First-principles data

[DFT (r2SCAN)] monoclinic Y6Ge3SeS2 (C2/m), neutral Se vacancy, selenium chemical potential at its upper limit: unrelaxed E_form = 4.91 eV
[r2SCAN+rVV10] monoclinic BaSnS2 (P2_1/c), neutral S vacancy, 4e (0.42, 0.66, 0.11), S-rich environment: unrelaxed E_form = 3.13 eV, change in total magnetic moment = 0.0 Bohr magnetons
[DFT (r2SCAN)] orthorhombic InAl2N3 (Cmc2_1), neutral N vacancy, Wyckoff position 4a at (0, 0.2, 0.58), N-rich limit: unrelaxed E_form = 4.08 eV
[DFT (r2SCAN)] tetragonal CaPdBN (P4/nmm), neutral N vacancy, nitrogen chemical potential at its upper limit: unrelaxed E_form = 4.37 eV, change in total magnetic moment = 0.0 Bohr magnetons
[DFT (r2SCAN)] tetragonal Y5Si2Bi (I4/mcm), neutral Si vacancy, silicon chemical potential at its upper limit: unrelaxed E_form = 2.91 eV, change in total magnetic moment = 1.6 Bohr magnetons
[DFT (r2SCAN)] tetragonal Ca2MnIr3Ge4 (P-4m2), neutral Ir vacancy, Wyckoff position 2g (0, 0.5, 0.63), Ir-rich limit: unrelaxed E_form = 1.52 eV, change in total magnetic moment = 0.0 Bohr magnetons
[DFT (r2SCAN)] orthorhombic Ca5Ir (Pnma), neutral Ca vacancy, under calcium-rich conditions, 8d position at fractional coordinates 0.19, 0.57, 0.86: unrelaxed E_form = 1.44 eV, change in total magnetic moment = 0.1 Bohr magnetons
[DFT (r2SCAN)] rock-salt manganese mononitride, neutral Mn vacancy, manganese chemical potential at its upper limit: unrelaxed E_form = 3.17 eV, change in total magnetic moment = 4.7 Bohr magnetons